Simulation summary

| compound | symmetry | case | method | remark | result |
|---|---|---|---|---|---|
| MnNaH$_{3}$ | Pm$\bar{3}$m, no. 221 | +1.5% biaxial strain in (111), no Poisson relaxation | HSE06 hybrid DFT | not the ground state; doubtful: it includes the strain energy of another functional's geometry | energy relative to the unstrained cell -7.171 meV/atom |
| ordered SnS$_{0.2}$Se$_{0.4}$Te$_{0.4}$ | Imm2, no. 44 | ε$_{biax}$ = +1% in the (100) plane | GGA-PBEsol | - | energy relative to the unstrained cell 1.322 meV/atom; mean in-plane stress, positive in tension 0.807 GPa |
| GaS | R$\bar{3}$m, no. 166 | uniaxial [1$\bar{1}$00] strain of -3% | PBE+D3(BJ) | - | energy relative to the unstrained cell 6.287 meV/atom; uniaxial stress, positive in tension -2.954 GPa |
| SnCuAg$_{2}$ | Pmn2$_{1}$, no. 31 | +1.6% biaxial strain in (100), no Poisson relaxation | MACE-MPA-0 (machine-learned potential) | - | energy relative to the unstrained cell 4.019 meV/atom; mean in-plane stress, positive in tension 2.168 GPa |
| ordered In$_{0.25}$Ga$_{0.5}$Al$_{0.25}$P | P$\bar{4}$m2, no. 115 | uniaxial [001] strain of +1.5% | GGA-PBEsol | - | energy relative to the unstrained cell 1.214 meV/atom; uniaxial stress, positive in tension 1.276 GPa |
| Ge$_{2}$SiN$_{4}$ | P2$_{1}$/m, no. 11 | ε$_{biax}$ = +2% in the (001) plane | DFT-LDA | doubtful | energy relative to the unstrained cell 10.84 meV/atom |
| ordered Cd$_{0.5}$Zn$_{0.5}$S | P$\bar{4}$m2, no. 115 | ε$_{biax}$ = -1% in the (110) plane | RPBE | - | energy relative to the unstrained cell 0.880 meV/atom; mean in-plane stress, positive in tension -0.560 GPa |
| ScLuO3 | P3m1 | +3.6% biaxial strain in the (0001) plane, other dimensions held | GGA-PBE | doubtful | energy relative to the unstrained cell 35.73 meV/atom |
| MgP$_{2}$SnS$_{6}$ | - | 2D slab, biaxially strained in plane by +0.8% | PET-MAD-S 1.6 (machine-learned potential) | - | energy relative to the unstrained cell 0.849 meV/atom; mean in-plane stress, positive in tension 0.496 N/m |
| Si4Ge3Sn | Pm | +1% biaxial strain in the (001) plane | PET-OMat-S (machine-learned potential) | - | energy relative to the unstrained cell 2.139 meV/atom; mean in-plane stress, positive in tension 1.453 GPa |
| Sn$_{5}$CdMg$_{2}$Se$_{8}$ | Pm, no. 6 | ε$_{biax}$ = +1.6% in the (001) plane | rev-vdW-DF2 | - | energy relative to the unstrained cell 1.786 meV/atom; mean in-plane stress, positive in tension 0.670 GPa |
| Ga$_{4}$Cr | C2/m, no. 12 | ε$_{biax}$ = +2% in the (001) plane | PET-OMat-S (machine-learned potential) | doubtful: it relaxed to a cell whose proportions differ from the given one's by over 8% | energy relative to the unstrained cell 5.528 meV/atom; mean in-plane stress, positive in tension 2.449 GPa |
| ordered PbHf$_{0.5}$Ti$_{0.5}$O$_{3}$ | I4/m, no. 87 | uniaxial [100] strain of -1.5% | MACE-MPA-0 (machine-learned potential) | - | energy relative to the unstrained cell 1.802 meV/atom; uniaxial stress, positive in tension -2.888 GPa |
| LaLuTe$_{6}$ | - | 2D slab, biaxially strained in plane by +1.2% | GGA-PBEsol | - | energy relative to the unstrained cell 3.980 meV/atom; mean in-plane stress, positive in tension 2.151 N/m |
| Cd$_{6}$S$_{3}$Se$_{2}$Te | Cm, no. 8 | uniaxial [100] strain of -1% | DFT-LDA | - | energy relative to the unstrained cell 0.443 meV/atom; uniaxial stress, positive in tension -0.478 GPa |
| PdCuNi$_{2}$Co$_{2}$ | P3m1, no. 156 | uniaxial ε_[0001] = +2%, ε$_{⊥}$ = 0 | EAM (force field) | - | energy relative to the unstrained cell 3.946 meV/atom; uniaxial stress, positive in tension 5.150 GPa |
| TiN | - | uniaxial [111] strain of +1% | PET-OMAD-S (machine-learned potential) | - | energy relative to the unstrained cell 1.025 meV/atom; uniaxial stress, positive in tension 3.530 GPa |
| ordered W$_{0.5}$Mo$_{0.5}$O$_{3}$ | P4/n, no. 85 | uniaxial [100] strain of +1% | GGA-PBEsol | - | energy relative to the unstrained cell 0.376 meV/atom; uniaxial stress, positive in tension 1.269 GPa |
| high tridymite (SiO$_{2}$) | - | uniaxial [11$\bar{2}$0] strain of -2.4% | non-SCC DFTB (tight binding) | - | energy relative to the unstrained cell 4.634 meV/atom; uniaxial stress, positive in tension -3.809 GPa |
| Cd2In3GaO8 | R-3m | +1.6% biaxial strain in the (0001) plane | GGA-PBE | - | energy relative to the unstrained cell 4.454 meV/atom; mean in-plane stress, positive in tension 3.714 GPa |
| chalcopyrite InAgS$_{2}$ | - | -3% biaxial strain in (110), no Poisson relaxation | SevenNet-l3i5 (machine-learned potential) | - | energy relative to the unstrained cell 18.41 meV/atom; mean in-plane stress, positive in tension -4.145 GPa |
| ordered Ga$_{0.5}$Al$_{0.5}$P$_{0.75}$As$_{0.25}$ | Cm, no. 8 | uniaxial [001] strain of +0.5% | GFN1-xTB (tight binding) | - | energy relative to the unstrained cell 0.175 meV/atom; uniaxial stress, positive in tension 0.497 GPa |
| wurtzite BeTe | P6$_{3}$mc, no. 186 | ε$_{biax}$ = -3.6% in the (0001) plane | DFT-LDA | - | energy relative to the unstrained cell 29.66 meV/atom; mean in-plane stress, positive in tension -6.505 GPa |
| InKCs$_{2}$I$_{6}$ | Fm$\bar{3}$m, no. 225 | ε$_{biax}$ = -2.4% in the (001) plane | GGA-PBE | - | energy relative to the unstrained cell 6.830 meV/atom; mean in-plane stress, positive in tension -1.008 GPa |
| ordered Ge$_{2.5}$Si$_{0.5}$N$_{4}$ | R$\bar{3}$m, no. 166 | ε$_{biax}$ = +1% in the (0001) plane | GGA-PBEsol | - | energy relative to the unstrained cell 3.504 meV/atom; mean in-plane stress, positive in tension 5.977 GPa |
| anti-rutile Ti$_{2}$N | - | ε$_{biax}$ = -1% in the (001) plane | GFN1-xTB (tight binding) | - | energy relative to the unstrained cell 1.684 meV/atom; mean in-plane stress, positive in tension -2.705 GPa |
| WSeTe | P$\bar{6}$m2, no. 187 | +1% biaxial strain in (0001), no Poisson relaxation | rev-vdW-DF2 | - | energy relative to the unstrained cell 2.615 meV/atom; mean in-plane stress, positive in tension 1.863 GPa |
| CaLiSb | P4/nmm, no. 129 | ε$_{biax}$ = +1% in the (001) plane | GGA-PBEsol | - | energy relative to the unstrained cell 0.975 meV/atom; mean in-plane stress, positive in tension 0.715 GPa |
| Cd4SSeTe2 | Pm | -3% biaxial strain in the (001) plane | GGA-PBEsol | - | energy relative to the unstrained cell 11.20 meV/atom; mean in-plane stress, positive in tension -1.950 GPa |
| KScO2 | R-3m | +1.6% biaxial strain in the (0001) plane, other dimensions held | MACE-MPA-0 (machine-learned potential) | - | energy relative to the unstrained cell 6.461 meV/atom; mean in-plane stress, positive in tension 4.416 GPa |
| Pd | - | ε$_{biax}$ = -3% in the (110) plane | MEAM (force field) | - | energy relative to the unstrained cell 21.22 meV/atom; mean in-plane stress, positive in tension -7.745 GPa |
| Cd2Mn2SeTe3 | Cm | +1.5% biaxial strain in the (001) plane | SevenNet-0+D3(BJ) (machine-learned potential) | - | energy relative to the unstrained cell 1.428 meV/atom; mean in-plane stress, positive in tension 0.480 GPa |